Relaxed structures from a DFT study of these cases, among others:
- a bilayer of MoSiGeN4 (N-Si-N-Mo-N-Ge-N from the bottom) on WSi2N4 in AbBcBbA BaAcAaB stacking; sites lettered from the bottom, anions in capitals, strained to a common lattice
- a bilayer of MoSiGeN4 (N-Si-N-Mo-N-Ge-N from the bottom) on WSi2N4 in AbBcBbA CbBaBbC stacking; sites lettered from the bottom, anions in capitals, strained to a common lattice
- a bilayer of MoSiGeN4 (N-Si-N-Mo-N-Ge-N from the bottom) on WSi2N4 midway between AbBcBbA BaAcAaB and AbBcBbA CbBaBbC stacking; sites lettered from the bottom, anions in capitals, strained to a common lattice
- a bilayer of MoSiGeN4 (N-Si-N-Mo-N-Ge-N from the bottom) on WSi2N4 in AbBcBbA AcCbCcA stacking; sites lettered from the bottom, anions in capitals, strained to a common lattice
- a bilayer of MoSiGeN4 (N-Si-N-Mo-N-Ge-N from the bottom) on WSi2N4 sliding from AbBcBbA BaAcAaB to AbBcBbA CbBaBbC stacking; sites lettered from the bottom, anions in capitals, strained to a common lattice
- a bilayer of MoSiGeN4 (N-Si-N-Mo-N-Ge-N from the bottom) on WSi2N4 with its upper layer shifted 1/6 of the cell's long diagonal from AbBcBbA AcCbCcA stacking; sites lettered from the bottom, anions in capitals, strained to a common lattice
- a bilayer of MoSiGeN4 (N-Si-N-Mo-N-Ge-N from the bottom) on WSi2N4 with its upper layer shifted 5/12 of the cell's long diagonal from AbBcBbA AcCbCcA stacking; sites lettered from the bottom, anions in capitals, strained to a common lattice
- a bilayer of MoSiGeN4 (N-Si-N-Mo-N-Ge-N from the bottom) on WSi2N4 with its upper layer shifted 7/12 of the cell's long diagonal from AbBcBbA AcCbCcA stacking; sites lettered from the bottom, anions in capitals, strained to a common lattice

They can include metastable forms, forms that only their symmetry keeps from distorting, and reference structures, such as a clean host or a free molecule. Many lattices were held, and may come from another functional.

A free-standing sheet (4 N, 2 Si and 1 W atoms), relaxed in r2SCAN+rVV10:
7
Lattice="2.5264 -1.4586 0 2.5264 1.4586 0 0 0 21" pbc="T T F"
N 0 0 7.033
Si 1.684 0 7.516
N 1.684 0 9.251
W 3.369 0 10.5
N 1.684 0 11.749
Si 1.684 0 13.484
N 0 0 13.967

A free-standing sheet (1 Ge, 1 Mo, 4 N and 1 Si atoms), relaxed in r2SCAN+rVV10:
7
Lattice="2.5264 -1.4586 0 2.5264 1.4586 0 0 0 22" pbc="T T F"
N 0 0 7.408
Si 1.684 0 7.893
N 1.684 0 9.629
Mo 3.369 0 10.868
N 1.684 0 12.102
Ge 1.684 0 13.952
N 0 0 14.596

A free-standing sheet (1 Ge, 1 Mo, 8 N, 3 Si and 1 W atoms), relaxed in r2SCAN+rVV10:
14
Lattice="2.5264 -1.4586 0 2.5264 1.4586 0 0 0 32" pbc="T T F"
N 0 0 7.198
Si 1.684 0 7.681
N 1.684 0 9.416
W 3.369 0 10.665
N 1.684 0 11.914
Si 1.684 0 13.649
N 0 0 14.13
N 0 0 17.617
Si 3.369 0 18.1
N 3.369 0 19.836
Mo 1.684 0 21.075
N 3.369 0 22.309
Ge 3.369 0 24.159
N 0 0 24.803

A free-standing sheet (1 Ge, 1 Mo, 8 N, 3 Si and 1 W atoms), relaxed in r2SCAN+rVV10 with the layers' lateral shift held:
14
Lattice="2.5264 -1.4586 0 2.5264 1.4586 0 0 0 32" pbc="T T F"
N 0.011 0 7.329
Si 1.695 0 7.812
N 1.689 0 9.547
W 3.371 0 10.796
N 1.684 0 12.045
Si 1.671 0 13.78
N 5.038 0 14.261
N 0.858 0 17.486
Si 4.225 0 17.969
N 4.211 0 19.705
Mo 2.524 0 20.943
N 4.207 0 22.178
Ge 4.199 0 24.028
N 0.83 0 24.671

A free-standing sheet (1 Ge, 1 Mo, 8 N, 3 Si and 1 W atoms), relaxed in r2SCAN+rVV10:
14
Lattice="2.5264 -1.4586 0 2.5264 1.4586 0 0 0 32" pbc="T T F"
N 0 0 7.503
Si 1.684 0 7.986
N 1.684 0 9.721
W 3.369 0 10.97
N 1.684 0 12.218
Si 1.684 0 13.953
N 0 0 14.432
N 1.684 0 17.316
Si 0 0 17.796
N 0 0 19.531
Mo 3.369 0 20.77
N 0 0 22.004
Ge 0 0 23.854
N 1.684 0 24.498

A free-standing sheet (1 Ge, 1 Mo, 8 N, 3 Si and 1 W atoms), relaxed in r2SCAN+rVV10 with the layers' lateral shift held:
14
Lattice="2.5264 -1.4586 0 2.5264 1.4586 0 0 0 32" pbc="T T F"
N 5.045 0 7.461
Si 1.676 0 7.944
N 1.681 0 9.68
W 3.366 0 10.928
N 1.684 0 12.177
Si 1.695 0 13.912
N 0.012 0 14.392
N 2.093 0 17.356
Si 0.41 0 17.837
N 0.421 0 19.573
Mo 3.792 0 20.811
N 0.424 0 22.046
Ge 0.43 0 23.895
N 2.115 0 24.539

A free-standing sheet (1 Ge, 1 Mo, 8 N, 3 Si and 1 W atoms), relaxed in r2SCAN+rVV10 with the layers' lateral shift held:
14
Lattice="2.5264 -1.4586 0 2.5264 1.4586 0 0 0 32" pbc="T T F"
N 5.047 0 7.398
Si 1.679 0 7.881
N 1.682 0 9.616
W 3.367 0 10.865
N 1.684 0 12.114
Si 1.692 0 13.849
N 0.008 0 14.33
N 2.519 0 17.418
Si 0.835 0 17.9
N 0.842 0 19.636
Mo 4.212 0 20.874
N 0.844 0 22.109
Ge 0.848 0 23.958
N 2.532 0 24.602

A free-standing sheet (1 Ge, 1 Mo, 8 N, 3 Si and 1 W atoms), relaxed in r2SCAN+rVV10 with the layers' lateral shift held:
14
Lattice="2.5264 -1.4586 0 2.5264 1.4586 0 0 0 32" pbc="T T F"
N 5.052 0 7.374
Si 1.684 0 7.857
N 1.684 0 9.592
W 3.368 0 10.841
N 1.684 0 12.09
Si 1.686 0 13.825
N 0.001 0 14.307
N 2.946 0 17.441
Si 1.262 0 17.924
N 1.263 0 19.66
Mo 4.632 0 20.898
N 1.264 0 22.133
Ge 1.264 0 23.983
N 2.948 0 24.626

A free-standing sheet (1 Ge, 1 Mo, 8 N, 3 Si and 1 W atoms), relaxed in r2SCAN+rVV10:
14
Lattice="2.5264 -1.4586 0 2.5264 1.4586 0 0 0 32" pbc="T T F"
N 0 0 7.377
Si 1.684 0 7.86
N 1.684 0 9.595
W 3.369 0 10.844
N 1.684 0 12.093
Si 1.684 0 13.828
N 0 0 14.31
N 3.369 0 17.437
Si 1.684 0 17.921
N 1.684 0 19.657
Mo 0 0 20.896
N 1.684 0 22.13
Ge 1.684 0 23.98
N 3.369 0 24.624

A free-standing sheet (1 Ge, 1 Mo, 8 N, 3 Si and 1 W atoms), relaxed in r2SCAN+rVV10 with the layers' lateral shift held:
14
Lattice="2.5264 -1.4586 0 2.5264 1.4586 0 0 0 32" pbc="T T F"
N 5.047 0 7.294
Si 1.679 0 7.777
N 1.682 0 9.513
W 3.367 0 10.761
N 1.684 0 12.01
Si 1.691 0 13.745
N 0.008 0 14.227
N 4.202 0 17.521
Si 2.519 0 18.004
N 2.526 0 19.74
Mo 0.843 0 20.978
N 2.529 0 22.213
Ge 2.533 0 24.063
N 4.217 0 24.706

A free-standing sheet (4 N, 2 Si and 1 W atoms), relaxed in rev-vdW-DF2:
7
Lattice="2.538 -1.4653 0 2.538 1.4653 0 0 0 21" pbc="T T F"
N 0 0 7.016
Si 1.692 0 7.505
N 1.692 0 9.251
W 3.384 0 10.5
N 1.692 0 11.749
Si 1.692 0 13.495
N 0 0 13.984

A free-standing sheet (1 Ge, 1 Mo, 4 N and 1 Si atoms), relaxed in rev-vdW-DF2:
7
Lattice="2.538 -1.4653 0 2.538 1.4653 0 0 0 22" pbc="T T F"
N 0 0 7.387
Si 1.692 0 7.878
N 1.692 0 9.625
Mo 3.384 0 10.862
N 1.692 0 12.096
Ge 1.692 0 13.959
N 0 0 14.617

A free-standing sheet (1 Ge, 1 Mo, 8 N, 3 Si and 1 W atoms), relaxed in rev-vdW-DF2:
14
Lattice="2.538 -1.4653 0 2.538 1.4653 0 0 0 32" pbc="T T F"
N 0 0 7.163
Si 1.692 0 7.652
N 1.692 0 9.398
W 3.384 0 10.648
N 1.692 0 11.897
Si 1.692 0 13.643
N 0 0 14.131
N 0 0 17.608
Si 3.384 0 18.098
N 3.384 0 19.845
Mo 1.692 0 21.082
N 3.384 0 22.315
Ge 3.384 0 24.179
N 0 0 24.837

A free-standing sheet (1 Ge, 1 Mo, 8 N, 3 Si and 1 W atoms), relaxed in rev-vdW-DF2 with the layers' lateral shift held:
14
Lattice="2.538 -1.4653 0 2.538 1.4653 0 0 0 32" pbc="T T F"
N 0.011 0 7.29
Si 1.702 0 7.778
N 1.697 0 9.525
W 3.387 0 10.774
N 1.692 0 12.023
Si 1.679 0 13.769
N 5.061 0 14.257
N 0.863 0 17.482
Si 4.245 0 17.972
N 4.231 0 19.718
Mo 2.536 0 20.956
N 4.226 0 22.189
Ge 4.216 0 24.053
N 0.832 0 24.71

A free-standing sheet (1 Ge, 1 Mo, 8 N, 3 Si and 1 W atoms), relaxed in rev-vdW-DF2:
14
Lattice="2.538 -1.4653 0 2.538 1.4653 0 0 0 32" pbc="T T F"
N 0 0 7.467
Si 1.692 0 7.956
N 1.692 0 9.702
W 3.384 0 10.951
N 1.692 0 12.2
Si 1.692 0 13.946
N 0 0 14.432
N 1.692 0 17.307
Si 0 0 17.795
N 0 0 19.541
Mo 3.384 0 20.778
N 0 0 22.012
Ge 0 0 23.875
N 1.692 0 24.533

A free-standing sheet (1 Ge, 1 Mo, 8 N, 3 Si and 1 W atoms), relaxed in rev-vdW-DF2 with the layers' lateral shift held:
14
Lattice="2.538 -1.4653 0 2.538 1.4653 0 0 0 32" pbc="T T F"
N 5.067 0 7.424
Si 1.683 0 7.913
N 1.688 0 9.659
W 3.382 0 10.908
N 1.692 0 12.157
Si 1.703 0 13.903
N 0.012 0 14.39
N 2.101 0 17.349
Si 0.41 0 17.838
N 0.422 0 19.584
Mo 3.808 0 20.822
N 0.426 0 22.055
Ge 0.435 0 23.918
N 2.127 0 24.576

A free-standing sheet (1 Ge, 1 Mo, 8 N, 3 Si and 1 W atoms), relaxed in rev-vdW-DF2 with the layers' lateral shift held:
14
Lattice="2.538 -1.4653 0 2.538 1.4653 0 0 0 32" pbc="T T F"
N 5.07 0 7.356
Si 1.686 0 7.845
N 1.689 0 9.591
W 3.382 0 10.84
N 1.692 0 12.089
Si 1.7 0 13.835
N 0.008 0 14.323
N 2.529 0 17.415
Si 0.837 0 17.905
N 0.846 0 19.652
Mo 4.231 0 20.889
N 0.848 0 22.123
Ge 0.853 0 23.986
N 2.545 0 24.644

A free-standing sheet (1 Ge, 1 Mo, 8 N, 3 Si and 1 W atoms), relaxed in rev-vdW-DF2 with the layers' lateral shift held:
14
Lattice="2.538 -1.4653 0 2.538 1.4653 0 0 0 32" pbc="T T F"
N 5.075 0 7.334
Si 1.691 0 7.823
N 1.691 0 9.569
W 3.384 0 10.818
N 1.692 0 12.067
Si 1.694 0 13.813
N 0.001 0 14.302
N 2.959 0 17.437
Si 1.267 0 17.928
N 1.269 0 19.674
Mo 4.653 0 20.912
N 1.269 0 22.145
Ge 1.27 0 24.008
N 2.962 0 24.666

A free-standing sheet (1 Ge, 1 Mo, 8 N, 3 Si and 1 W atoms), relaxed in rev-vdW-DF2:
14
Lattice="2.538 -1.4653 0 2.538 1.4653 0 0 0 32" pbc="T T F"
N 0 0 7.337
Si 1.692 0 7.826
N 1.692 0 9.572
W 3.384 0 10.821
N 1.692 0 12.07
Si 1.692 0 13.816
N 0 0 14.305
N 3.384 0 17.433
Si 1.692 0 17.925
N 1.692 0 19.671
Mo 0 0 20.909
N 1.692 0 22.142
Ge 1.692 0 24.005
N 3.384 0 24.663

A free-standing sheet (1 Ge, 1 Mo, 8 N, 3 Si and 1 W atoms), relaxed in rev-vdW-DF2 with the layers' lateral shift held:
14
Lattice="2.538 -1.4653 0 2.538 1.4653 0 0 0 32" pbc="T T F"
N 5.071 0 7.254
Si 1.687 0 7.743
N 1.69 0 9.489
W 3.383 0 10.738
N 1.692 0 11.987
Si 1.698 0 13.733
N 0.008 0 14.222
N 4.221 0 17.517
Si 2.531 0 18.007
N 2.537 0 19.754
Mo 0.847 0 20.991
N 2.54 0 22.225
Ge 2.545 0 24.088
N 4.237 0 24.746

A free-standing sheet (4 N, 2 Si and 1 W atoms), relaxed in optB86b-vdW:
7
Lattice="2.5371 -1.4648 0 2.5371 1.4648 0 0 0 21" pbc="T T F"
N 0 0 7.012
Si 1.691 0 7.504
N 1.691 0 9.25
W 3.383 0 10.5
N 1.691 0 11.75
Si 1.691 0 13.496
N 0 0 13.988

A free-standing sheet (1 Ge, 1 Mo, 4 N and 1 Si atoms), relaxed in optB86b-vdW:
7
Lattice="2.5371 -1.4648 0 2.5371 1.4648 0 0 0 22" pbc="T T F"
N 0 0 7.385
Si 1.691 0 7.879
N 1.691 0 9.626
Mo 3.383 0 10.864
N 1.691 0 12.097
Ge 1.691 0 13.959
N 0 0 14.619

A free-standing sheet (1 Ge, 1 Mo, 8 N, 3 Si and 1 W atoms), relaxed in optB86b-vdW:
14
Lattice="2.5371 -1.4648 0 2.5371 1.4648 0 0 0 32" pbc="T T F"
N 0 0 7.164
Si 1.691 0 7.656
N 1.691 0 9.403
W 3.383 0 10.652
N 1.691 0 11.902
Si 1.691 0 13.648
N 0 0 14.14
N 0 0 17.602
Si 3.383 0 18.096
N 3.383 0 19.843
Mo 1.691 0 21.08
N 3.383 0 22.314
Ge 3.383 0 24.176
N 0 0 24.836

A free-standing sheet (1 Ge, 1 Mo, 8 N, 3 Si and 1 W atoms), relaxed in optB86b-vdW with the layers' lateral shift held:
14
Lattice="2.5371 -1.4648 0 2.5371 1.4648 0 0 0 32" pbc="T T F"
N 0.011 0 7.289
Si 1.702 0 7.781
N 1.696 0 9.527
W 3.386 0 10.777
N 1.692 0 12.026
Si 1.678 0 13.773
N 5.059 0 14.263
N 0.863 0 17.478
Si 4.244 0 17.971
N 4.23 0 19.718
Mo 2.535 0 20.956
N 4.225 0 22.189
Ge 4.214 0 24.051
N 0.831 0 24.711

A free-standing sheet (1 Ge, 1 Mo, 8 N, 3 Si and 1 W atoms), relaxed in optB86b-vdW:
14
Lattice="2.5371 -1.4648 0 2.5371 1.4648 0 0 0 32" pbc="T T F"
N 0 0 7.465
Si 1.691 0 7.957
N 1.691 0 9.703
W 3.383 0 10.953
N 1.691 0 12.202
Si 1.691 0 13.949
N 0 0 14.437
N 1.691 0 17.305
Si 0 0 17.795
N 0 0 19.542
Mo 3.383 0 20.78
N 0 0 22.013
Ge 0 0 23.875
N 1.691 0 24.535

A free-standing sheet (1 Ge, 1 Mo, 8 N, 3 Si and 1 W atoms), relaxed in optB86b-vdW with the layers' lateral shift held:
14
Lattice="2.5371 -1.4648 0 2.5371 1.4648 0 0 0 32" pbc="T T F"
N 5.065 0 7.422
Si 1.683 0 7.914
N 1.688 0 9.66
W 3.38 0 10.91
N 1.691 0 12.16
Si 1.703 0 13.906
N 0.012 0 14.395
N 2.1 0 17.347
Si 0.41 0 17.838
N 0.422 0 19.585
Mo 3.807 0 20.823
N 0.426 0 22.056
Ge 0.435 0 23.918
N 2.126 0 24.578

A free-standing sheet (1 Ge, 1 Mo, 8 N, 3 Si and 1 W atoms), relaxed in optB86b-vdW with the layers' lateral shift held:
14
Lattice="2.5371 -1.4648 0 2.5371 1.4648 0 0 0 32" pbc="T T F"
N 5.069 0 7.355
Si 1.686 0 7.847
N 1.689 0 9.593
W 3.381 0 10.843
N 1.691 0 12.092
Si 1.699 0 13.839
N 0.008 0 14.329
N 2.528 0 17.412
Si 0.837 0 17.905
N 0.845 0 19.652
Mo 4.229 0 20.89
N 0.848 0 22.123
Ge 0.853 0 23.986
N 2.545 0 24.645

A free-standing sheet (1 Ge, 1 Mo, 8 N, 3 Si and 1 W atoms), relaxed in optB86b-vdW with the layers' lateral shift held:
14
Lattice="2.5371 -1.4648 0 2.5371 1.4648 0 0 0 32" pbc="T T F"
N 5.073 0 7.334
Si 1.69 0 7.825
N 1.691 0 9.572
W 3.382 0 10.821
N 1.691 0 12.071
Si 1.693 0 13.817
N 0.001 0 14.309
N 2.959 0 17.433
Si 1.267 0 17.927
N 1.269 0 19.674
Mo 4.652 0 20.911
N 1.269 0 22.145
Ge 1.27 0 24.007
N 2.961 0 24.666

A free-standing sheet (1 Ge, 1 Mo, 8 N, 3 Si and 1 W atoms), relaxed in optB86b-vdW:
14
Lattice="2.5371 -1.4648 0 2.5371 1.4648 0 0 0 32" pbc="T T F"
N 0 0 7.336
Si 1.691 0 7.828
N 1.691 0 9.575
W 3.383 0 10.824
N 1.691 0 12.074
Si 1.691 0 13.82
N 0 0 14.312
N 3.383 0 17.43
Si 1.691 0 17.924
N 1.691 0 19.671
Mo 0 0 20.908
N 1.691 0 22.142
Ge 1.691 0 24.004
N 3.383 0 24.663

A free-standing sheet (1 Ge, 1 Mo, 8 N, 3 Si and 1 W atoms), relaxed in optB86b-vdW with the layers' lateral shift held:
14
Lattice="2.5371 -1.4648 0 2.5371 1.4648 0 0 0 32" pbc="T T F"
N 5.069 0 7.254
Si 1.686 0 7.746
N 1.689 0 9.493
W 3.381 0 10.742
N 1.691 0 11.992
Si 1.698 0 13.738
N 0.008 0 14.23
N 4.219 0 17.512
Si 2.529 0 18.006
N 2.536 0 19.753
Mo 0.846 0 20.99
N 2.539 0 22.224
Ge 2.545 0 24.086
N 4.236 0 24.746

A free-standing sheet (4 N, 2 Si and 1 W atoms), relaxed in LDA:
7
Lattice="2.5158 -1.4525 0 2.5158 1.4525 0 0 0 21" pbc="T T F"
N 0 0 7.049
Si 1.677 0 7.531
N 1.677 0 9.265
W 3.354 0 10.5
N 1.677 0 11.735
Si 1.677 0 13.469
N 0 0 13.951

A free-standing sheet (1 Ge, 1 Mo, 4 N and 1 Si atoms), relaxed in LDA:
7
Lattice="2.5158 -1.4525 0 2.5158 1.4525 0 0 0 22" pbc="T T F"
N 0 0 7.43
Si 1.677 0 7.914
N 1.677 0 9.648
Mo 3.354 0 10.87
N 1.677 0 12.089
Ge 1.677 0 13.933
N 0 0 14.574

A free-standing sheet (1 Ge, 1 Mo, 8 N, 3 Si and 1 W atoms), relaxed in LDA:
14
Lattice="2.5158 -1.4525 0 2.5158 1.4525 0 0 0 32" pbc="T T F"
N 0 0 7.169
Si 1.677 0 7.651
N 1.677 0 9.384
W 3.354 0 10.62
N 1.677 0 11.855
Si 1.677 0 13.589
N 0 0 14.071
N 0 0 17.688
Si 3.354 0 18.171
N 3.354 0 19.905
Mo 1.677 0 21.127
N 3.354 0 22.347
Ge 3.354 0 24.191
N 0 0 24.831

A free-standing sheet (1 Ge, 1 Mo, 8 N, 3 Si and 1 W atoms), relaxed in LDA with the layers' lateral shift held:
14
Lattice="2.5158 -1.4525 0 2.5158 1.4525 0 0 0 32" pbc="T T F"
N 0.008 0 7.336
Si 1.685 0 7.818
N 1.681 0 9.552
W 3.356 0 10.787
N 1.677 0 12.023
Si 1.667 0 13.756
N 5.02 0 14.237
N 0.852 0 17.521
Si 4.205 0 18.004
N 4.194 0 19.738
Mo 2.515 0 20.96
N 4.19 0 22.179
Ge 4.182 0 24.023
N 0.828 0 24.664

A free-standing sheet (1 Ge, 1 Mo, 8 N, 3 Si and 1 W atoms), relaxed in LDA:
14
Lattice="2.5158 -1.4525 0 2.5158 1.4525 0 0 0 32" pbc="T T F"
N 0 0 7.567
Si 1.677 0 8.049
N 1.677 0 9.783
W 3.354 0 11.018
N 1.677 0 12.254
Si 1.677 0 13.987
N 0 0 14.465
N 1.677 0 17.293
Si 0 0 17.773
N 0 0 19.507
Mo 3.354 0 20.729
N 0 0 21.948
Ge 0 0 23.793
N 1.677 0 24.433

A free-standing sheet (1 Ge, 1 Mo, 8 N, 3 Si and 1 W atoms), relaxed in LDA with the layers' lateral shift held:
14
Lattice="2.5158 -1.4525 0 2.5158 1.4525 0 0 0 32" pbc="T T F"
N 5.023 0 7.512
Si 1.669 0 7.994
N 1.673 0 9.728
W 3.352 0 10.963
N 1.677 0 12.199
Si 1.689 0 13.932
N 0.012 0 14.412
N 2.082 0 17.347
Si 0.406 0 17.828
N 0.419 0 19.562
Mo 3.775 0 20.784
N 0.422 0 22.003
Ge 0.431 0 23.847
N 2.108 0 24.488

A free-standing sheet (1 Ge, 1 Mo, 8 N, 3 Si and 1 W atoms), relaxed in LDA with the layers' lateral shift held:
14
Lattice="2.5158 -1.4525 0 2.5158 1.4525 0 0 0 32" pbc="T T F"
N 5.026 0 7.422
Si 1.672 0 7.905
N 1.675 0 9.638
W 3.353 0 10.874
N 1.677 0 12.109
Si 1.684 0 13.842
N 0.007 0 14.324
N 2.507 0 17.435
Si 0.83 0 17.918
N 0.838 0 19.652
Mo 4.194 0 20.874
N 0.841 0 22.093
Ge 0.846 0 23.937
N 2.523 0 24.578

A free-standing sheet (1 Ge, 1 Mo, 8 N, 3 Si and 1 W atoms), relaxed in LDA with the layers' lateral shift held:
14
Lattice="2.5158 -1.4525 0 2.5158 1.4525 0 0 0 32" pbc="T T F"
N 5.03 0 7.383
Si 1.676 0 7.866
N 1.677 0 9.599
W 3.354 0 10.834
N 1.677 0 12.07
Si 1.679 0 13.803
N 0.002 0 14.285
N 2.933 0 17.473
Si 1.256 0 17.957
N 1.258 0 19.691
Mo 4.613 0 20.913
N 1.258 0 22.132
Ge 1.259 0 23.976
N 2.937 0 24.617

A free-standing sheet (1 Ge, 1 Mo, 8 N, 3 Si and 1 W atoms), relaxed in LDA:
14
Lattice="2.5158 -1.4525 0 2.5158 1.4525 0 0 0 32" pbc="T T F"
N 0 0 7.384
Si 1.677 0 7.867
N 1.677 0 9.6
W 3.354 0 10.836
N 1.677 0 12.071
Si 1.677 0 13.804
N 0 0 14.286
N 3.354 0 17.472
Si 1.677 0 17.956
N 1.677 0 19.69
Mo 0 0 20.912
N 1.677 0 22.131
Ge 1.677 0 23.975
N 3.354 0 24.616

A free-standing sheet (1 Ge, 1 Mo, 8 N, 3 Si and 1 W atoms), relaxed in LDA with the layers' lateral shift held:
14
Lattice="2.5158 -1.4525 0 2.5158 1.4525 0 0 0 32" pbc="T T F"
N 5.028 0 7.285
Si 1.674 0 7.768
N 1.676 0 9.501
W 3.354 0 10.736
N 1.677 0 11.972
Si 1.681 0 13.705
N 0.005 0 14.187
N 4.188 0 17.571
Si 2.511 0 18.055
N 2.515 0 19.789
Mo 0.839 0 21.011
N 2.517 0 22.23
Ge 2.52 0 24.074
N 4.198 0 24.715

A free-standing sheet (1 Ge, 1 Mo, 8 N, 3 Si and 1 W atoms), relaxed in r2SCAN+rVV10 with the layers' lateral shift held:
14
Lattice="2.5264 -1.4586 0 2.5264 1.4586 0 0 0 32" pbc="T T F"
N 2.522 1.45 7.367
Si 1.68 -0.008 7.85
N 1.682 -0.004 9.585
W 3.367 -0.002 10.834
N 1.684 0 12.083
Si 1.69 0.01 13.818
N 2.532 -1.447 14.299
N 2.52 0.352 17.448
Si 0.836 0.354 17.931
N 0.842 0.364 19.667
Mo 4.212 0.366 20.905
N 0.844 0.368 22.14
Ge 0.847 0.374 23.99
N 2.531 0.374 24.633
